First-principles data

InSiP₂N₅ (P2₁2₁2₁) was studied in r2SCAN with independent particles and HSE06's gap, at long wavelengths, where its long-wave birefringence by independent particles equals 0.079 and its long-wave refractive index by independent particles equals 2.31.
Within r2SCAN with independent particles and r2SCAN's gap, at long wavelengths, 1T-ZrS₂ is found to have a long-wave birefringence by independent particles of 0.487 and a long-wave refractive index by independent particles of 2.91. When it is measured, the refractive index is 3.14 (at 589 nm, middle principal value).
the mercury molybdenum oxide Hg₂Mo₂O₇ (P1̄) was studied in r2SCAN with independent particles and HSE06's gap, at long wavelengths, where its long-wave birefringence by independent particles equals 0.341 and its long-wave refractive index by independent particles equals 2.16.
Within r2SCAN with independent particles and HSE06's gap, at long wavelengths, K2O (Pnma) is found to have a long-wave birefringence by independent particles of 0.017 and a long-wave refractive index by independent particles of 1.72.
Within r2SCAN with independent particles and HSE06's gap, at long wavelengths, the tin molybdenum oxide SnMoO₄ (P2₁3) is found to have a long-wave birefringence by independent particles of 0.000 and a long-wave refractive index by independent particles of 2.16.
the sodium cobalt hydride Na₂CoH₅ (P4/mmm) was studied in r2SCAN with independent particles and r2SCAN's gap, at long wavelengths, where its long-wave birefringence by independent particles equals 0.029 and its long-wave refractive index by independent particles equals 1.92.
NbSe₂Cl₂ (C2/m) was studied in r2SCAN+rVV10 with independent particles and HSE06's gap, at long wavelengths, where its long-wave birefringence by independent particles equals 0.227 and its long-wave refractive index by independent particles equals 2.60.
Within r2SCAN+rVV10 with independent particles and HSE06's gap, at long wavelengths, MoSi₂P₂Te₂ (P6̄m2) is found to have a long-wave birefringence by independent particles of 0.490 and a long-wave refractive index by independent particles of 3.47.